At the GGA-PBEsol level, Mg4LaAl3 (P4/mmm) (-3% biaxial strain in the (100) plane, other dimensions held) shows a density of states within about 0.2 eV of the Fermi level of 0.362 states/eV per atom, an energy relative to the unstrained cell of 16.08 meV/atom and a mean in-plane stress, positive in tension of -3.920 GPa. According to rev-vdW-DF2, tetragonal Pt-Al-In compound PtAlIn (P4/nmm) has a density of states within about 0.2 eV of the Fermi level of 0.389 states/eV per atom. At the r²SCAN+rVV10 level, Mg4Sc5Ni (P4/mmm) (+2% uniaxial strain along [001]) shows a density of states within about 0.2 eV of the Fermi level of 0.846 states/eV per atom, an energy relative to the unstrained cell of 1.147 meV/atom and a uniaxial stress, positive in tension of 0.831 GPa. According to rSCAN, Zr2GeSbTe2 (P-4m2) has a density of states within about 0.2 eV of the Fermi level of 0.324 states/eV per atom. At the HSE level, orthorhombic plutonium germanide (PuGe) (Pnma) (under biaxial strain of +1.5% in the (100) plane, other dimensions fixed) shows a density of states within about 0.2 eV of the Fermi level of 0.298 states/eV per atom, a spin polarisation near the Fermi level of 11.10 % and a largest spin moment on one atom of 5.036 μB. According to GGA-PBEsol, rhombohedral Cu-Au-Sn compound Cu3AuSn6 (R-3m) (fixed Pd3AuSn6 cell) has a density of states within about 0.2 eV of the Fermi level of 0.443 states/eV per atom. At the GGA-PBEsol level, tetragonal In5N3As2 (I4/mmm) (at a pressure of 9 GPa) shows a density of states within about 0.2 eV of the Fermi level of 0.307 states/eV per atom. At the LAK level, tetragonal SeO2Br2 (P4/mmm) shows a density of states within about 0.2 eV of the Fermi level of 0.572 states/eV per atom. At the r²SCAN level, rhombohedral Ba-Co-Cu compound BaCoCu2 (R-3m) shows a density of states within about 0.2 eV of the Fermi level of 0.533 states/eV per atom, a mean Fermi velocity of 3.668 10⁵ m/s, a spin polarisation near the Fermi level of -23.58 %, a shear modulus (Hill average) of 20.30 GPa, a Young's modulus (Hill average) of 54.33 GPa and an elastic constant C11 of 120.1 GPa. According to LDA, Nb3CoFe2 (P4/mmm) has a density of states within about 0.2 eV of the Fermi level of 1.150 states/eV per atom, a spin polarisation near the Fermi level of 37.65 % and a largest spin moment on one atom of 1.227 μB. At the LAK level, cubic Zr-Ir compound ZrIr7 (Fm-3m) shows a density of states within about 0.2 eV of the Fermi level of 0.705 states/eV per atom. At the SOGGA level, monoclinic Ru-Pd compound RuPd5 (C2/m) shows a density of states within about 0.2 eV of the Fermi level of 1.580 states/eV per atom. According to LDA, rhombohedral AlGa4N2As3 (R3m) (biaxially strained by +1% in the (0001) plane) has a density of states within about 0.2 eV of the Fermi level of 0.071 states/eV per atom. At the r²SCAN level, cubic Fe-Zn compound FeZn6 (Fm-3m) shows a density of states within about 0.2 eV of the Fermi level of 0.279 states/eV per atom and a spin polarisation near the Fermi level of 22.53 %. According to MN12-SX, face-centered cubic Ir has a density of states within about 0.2 eV of the Fermi level of 0.626 states/eV per atom and a mean Fermi velocity of 10.75 10⁵ m/s. At the SG4 level, orthorhombic Ag-Cu-Al compound Ag2Cu2Al (Imm2) (uniaxially strained by -3% along [100], zero transverse strain) shows a density of states within about 0.2 eV of the Fermi level of 0.273 states/eV per atom.